First-principles data

Crystal & System & Method & Remark & Core-level Hf 4f7/2 binding-energy shift (relative to the substrate's own line) [eV] & Initial-state part of the Hf 4f7/2 shift (relative to the substrate's own line) [eV] & Final-state (screening) part of the Hf 4f7/2 shift (relative to the substrate's own line) [eV] \\
\hline
pristine monoclinic HfO2(001) & surface Hf atom (bonded to 4 O, and to Cl of the adsorbate; 0.8 Å below the adsorbate-free surface's top heavy atom) beside reacted HCl (split into Cl (on Hf) and H (on O)), 0.95 nm⁻² coverage & r2SCAN ΔSCF on r2SCAN+rVV10 geometries & its lab check passed, but had no case like this; the surface is metastable, as it has a lower form; other products may be lower; less sure for a transition metal in a compound & -0.04 & -0.26 & 0.22 \\